rev-vdW-DF2 predicts that the band of the bend of CH bonded to two C (the 2nd highest in wavenumber of 3 such; one mode per cell) at the reacting site after the step aniline → NHPh* + H* (aniline dissociates at a bond to H) on Co(0001) (clean) (A_cell = 0.8 nm²) (remark: not checked against measurements; the product may have lower forms) has an infrared intensity (per cell, field normal to the surface) of 0.0 km/mol.